Within r²SCAN+rVV10, Ir adatom at a close-packed Cu(100) step (remark: the adatom is metastable, as it's lower once it enters or rearranges the surface) is found to have a distance to the nearest Cu atom (at the step's foot) of 2.42 Å, a Bader charge (at the step's foot) of -0.54 e and a magnitude of its Hirshfeld spin moment (at the step's foot) of 0.00 μB.